Simulation summary

compound; symmetry; case; theory; result
AuAs3; I-42d; (312) surface; r2SCAN+rVV10; specific surface energy 0.48 J m⁻²
ZnGeC; P1, No. 1; -; r²SCAN; volume 16.4 Å³/atom